DFT-LDA predicts that monoclinic Hf0.5Zr0.5O2, space group P21/c, doped with zinc (6.25% of cation sites) and containing 3.12% compensating oxygen vacancies (relaxed lattice parameters and positions (zero stress), one Hf15Zr15Zn2O62 SQS, no configurational averaging) (remark: not checked against measurements) has an energy relative to the polar orthorhombic Pca2_1 phase of -39.2 meV per formula unit.
DFT-LDA predicts that Bi-doped tetragonal (P42/nmc) ZrO2 with Bi on 18.8% of cation sites and compensating vacancies on 4.69% of O sites (relaxed lattice parameters and positions (zero stress), one Zr26Bi6O61 SQS, no configurational averaging) (remark: the same calculation in r2SCAN+rVV10 missed its lab check; a more distorted form of the stress-free polar phase is lower) has an energy relative to the polar orthorhombic Pca2_1 phase of -43.3 meV per formula unit.